Simulation summary

Al(dmap) adsorbed on Al-terminated θ-CuAl2(001) precovered with 10.9 O per nm², 1.46 nm² cell, dmap: 1-dimethylamino-2-propoxide
functional: rev-vdW-DF2
remark: the surface itself rearranges; the layer rearranges into a lower form than its reference; the layer has a lower arrangement that the search missed; may include a further rebuilding of the surface
largest C-N bond length inside the adsorbate: 1.50 Å

CH₃NCCH adsorbed on the Al/Co termination of CoAl(110)
functional: rev-vdW-DF2
largest C-N bond length inside the adsorbate: 1.46 Å